Calculated properties

crystal; space group; method; result
La2AgO4; I4/mmm; r2SCAN; "main component Vzz of the EFG tensor at Ag 12.4 ×10²¹ V/m²; Ag quadrupolar asymmetry parameter ηQ 0.00; main component Vzz of the EFG tensor at La 4.50 ×10²¹ V/m²; La quadrupolar asymmetry parameter ηQ 0.00; La quadrupolar coupling constant CQ (absolute value) 22.4 MHz; highest La NQR frequency 4.81 MHz"
KBaPuBr6; P42nm; r²SCAN+U; "main component Vzz of the EFG tensor at K 0.39 ×10²¹ V/m²; K quadrupolar asymmetry parameter ηQ 0.00; K quadrupolar coupling constant CQ (absolute value) 0.563 MHz; highest K NQR frequency 0.282 MHz; main component Vzz of the EFG tensor at Ba 3.05 ×10²¹ V/m²; Ba quadrupolar asymmetry parameter ηQ 0.57"